DFT results

[PBEsol ΔSCF on r2SCAN+rVV10 geometries] SiO₂(101) (α-cristobalite, single SiOH: 4.9 nm⁻²), C atom (in C12H29HfN3; bonded to 3 H and C; one of 6 alike) of the adsorbed product of the step O-Hf(NEt2)3* + H → O-Hf(NEt2)2(NEtCHMe)* + H2 (earlier: Hf(NEt2)4 binds at O-H and loses NEt2 as HNEt2), coverage 0.61 per nm² (remark: not checked against measurements; the product may have lower forms): core-level C 1s binding-energy shift (relative to C bonded to 3 H and C in gaseous Hf(NEt2)4) = -0.05 eV